Computed values

Mg2ScN2H [R3m] by r²SCAN => E_f -1.16 eV/atom
IrN2O7 [Cm] by r2SCAN+rVV10 => E_f -0.38 eV/atom
A15 V3Si by r²SCAN => E_f -0.51 eV/atom [experimental value: formation enthalpy -36 kcal/mol (298 K)]
rock-salt BaS by r²SCAN => bulk modulus 45 GPa [experimental value: bulk modulus 55.1 GPa (powder, isothermal, pressure derivative assumed 5.5, static compression)]
RuWO4N [C2/c] by r2SCAN+rVV10 => total magnetic moment per atom 0.00 μB/atom
ZnRh2SnO6 [Cm] by r2SCAN+rVV10 => mean atomic volume 11.3 Å3/atom
Pt(NO2)2(NO3)6 [P-3], spin polarisation off by r2SCAN+rVV10 => mean atomic volume 12.9 Å3/atom
HfWO4 [P2_1/c] by r²SCAN => bulk modulus 259 GPa
BiMg2Se3F [P-1] by r2SCAN+rVV10 => mean atomic volume 21.5 Å3/atom
NaCl-type ThAs by r2SCAN+rVV10 => mass density 9.48 g/cm³, cohesive energy per atom 6.31 eV/atom, DOS at the Fermi level 0.639 per eV per atom
Fe5N [C2/c] by r²SCAN => highest magnetic moment on any atom 2.77 Bohr magnetons, saturation magnetic polarisation Js 2.45 T, absolute DOS spin polarization at EF 26 %, energy gain of the FM state over the most stable alternative spin configuration 198 meV per magnetic atom
LaMn3AlN4 [P-1] by r²SCAN => mass density 5.83 g/cm³, formation energy ΔEcp relative to the most competing phases 71 meV atom⁻¹, cohesive energy per atom 5.01 eV/atom
Nb5N2 [P-1] by r²SCAN => mean atomic volume 14.2 Å3/atom
(210)-oriented Mn3Ni8Al5 surface [Pm-3m] by r²SCAN => surface energy per unit area 2.19 J/m2
corundum-type Co2O3 by r2SCAN+U => E_f -1.18 eV/atom
(102)-oriented WRe3 surface [P4_2/mmc] by r²SCAN => work function Φ 4.70 eV
LaGa2P3 [P2_1/m] by r2SCAN+rVV10 => total magnetic moment per atom 0.00 μB/atom
AcMnN2 [P1] by r²SCAN => mass density 8.06 g/cm³, formation energy ΔEcp relative to the most competing phases -43 meV atom⁻¹, cohesive energy per atom 5.13 eV/atom
Al2TiO4 [Fd-3m] by r2SCAN+U (remark: the magnetic order is undecided) => highest magnetic moment on any atom 1.33 Bohr magnetons, saturation magnetic polarisation Js 0.33 T, energy gain of the FM state over the most stable alternative spin configuration 0.0 meV per magnetic atom
Y3N [P-3m1] by r²SCAN => mean atomic volume 23.6 Å3/atom
Zn3Fe2Ga4Te12 [I-42m] by HSE06 => calculated energy band gap 1.21 eV
La2TiAu4O2 [Cmcm] by r²SCAN => mass density 11.15 g/cm³, cohesive energy per atom 5.26 eV/atom, DOS at the Fermi level 0.351 per eV per atom
BeAlVSiO4(PO4) [P3] by r2SCAN+U => mass density 3.14 g/cm³
SrRhCu [Imma] by r²SCAN => bulk modulus 90 GPa